compound & case & functional & core-level Rh 3d5/2 binding energy (from the Fermi level, calibrated to one measured line) [eV] & core-level Rh 3d5/2 binding-energy shift (relative to the substrate's own line) [eV] & initial-state part of the Rh 3d5/2 shift (relative to the substrate's own line) [eV] & final-state (screening) part of the Rh 3d5/2 shift (relative to the substrate's own line) [eV] \\
\hline
pristine rhodium (111) substrate & surface Rh atom (bonded to 9 Rh, and to C of the adsorbate; 0.1 Å above the adsorbate-free surface's top heavy atom; one of 2 alike) beside intact adsorbed C2H2, at a coverage of 1.01/nm² & r2SCAN ΔSCF on r2SCAN+rVV10 geometries & 307.13 & -0.09 & -0.29 & 0.20 \\